* the reaction Ru(PhEt)(chd)* → Ru(chd)* + PhEt* on Ru(0001) precovered with 0.6 PhEt per nm², 1.59 nm² cell, PhEt: ethylbenzene, chd: 1,3-cyclohexadiene: RPBE//rev-vdW-DF2 (remark: the clean surface's value is doubtful; DFT didn't follow the whole path) ΔE$_a$,app (covered − clean), with gas-phase reference states 0.03 eV